Simulation summary

Task: estimate the r2SCAN meta-GGA result for CrHf2CN2 (space group P-3m1).
Answer: magnetic moment 0.0 μB/atom

Task: estimate the DFT (PBE) result for chromium tetraphosphide (space group C2/c, monoclinic).
Answer: density 3.89 g/cm³, cohesive energy 3.92 eV/atom and states at Fermi level 0.16 per eV per atom

Q: What does r²SCAN+rVV10 give for Ta₃PoI₅ (space group P-1, triclinic)?
A: The volume is 33 Å³/atom.

Task: estimate the r2SCAN meta-GGA result for GdAuBi (space group P6₃/mmc, hexagonal).
Answer: shear modulus 27 GPa and Young's modulus 72 GPa

Task: estimate the r²SCAN+U result for Fe₃Ti₄O₁₃ (space group Cm, monoclinic).
Answer: magnetic moment 0.2 μB/atom

Q: What does r²SCAN+rVV10 give for NaMn₂AsTe (space group P2₁/m, monoclinic)?
A: The magnetic moment is 0.0 μB/atom.

Task: estimate the r²SCAN+U fit to orders, Monte Carlo result for NiGeF₆ (space group R-3, rhombohedral).
Answer: Néel temperature by the fit to orders 2 K

Task: estimate the r2SCAN meta-GGA result for Lu2CuRuO6 (space group P21/m).
Answer: largest atomic moment 1.07 μB, magnetisation 0.00 T and lead of parallel spins over the best other order -48 meV per magnetic atom

Task: estimate the r²SCAN+U result for Co3F8 (space group C2/m).
Answer: formation energy -2.2 eV/atom

Q: What does r2SCAN meta-GGA give for YCuTe2 (space group P63mc)?
A: The magnetic moment is 0.0 μB/atom.

Task: estimate the r²SCAN+rVV10 result for AgAuS (space group Pbcm).
Answer: calculated band gap 1.7 eV

Q: What does PBEsol, quasi-harmonic to first order give for ScPtGe (space group Pnma, orthorhombic)?
A: The mean linear thermal expansion at 300 K by PBEsol is 9.5 10⁻⁶/K, the mean linear thermal expansion from 300 to 1000 K by PBEsol is 9.9 10⁻⁶/K and the mean Grüneisen parameter at 300 K by PBEsol is 1.61.

Q: What does r²SCAN+U give for Cs₂NiO₃ (space group C2/m, monoclinic)?
A: The magnetic moment is 0.0 μB/atom.

Task: estimate the r²SCAN+D3 result for (NHCl₂)(Cl₂) (space group C2/m, monoclinic).
Answer: volume 23 Å³/atom

Q: What does an independent-particle absorption spectrum (r²SCAN, shifted to HSE06's gap) give for Ti2SiO5 (space group I41/amd) (gap: HSE06, wavelength: 589, thickness: 500)?
A: The calculated height of the onset of absorption above the band gap is 0.00 eV, the spread of the onset of absorption between polarisations is 0.00 eV, the absorption coefficient at 589 nm is 0.00 per μm, the limiting solar efficiency of a film 500 nm thick is 15.0 %, the refractive index at 589 nm is 2.57 and the birefringence at 589 nm is 0.415.

Task: estimate the r²SCAN+U result for Ca₂VReO₆ (space group P2₁/c, monoclinic).
Answer: density 6.04 g/cm³ and energy above competing phases 0 meV/atom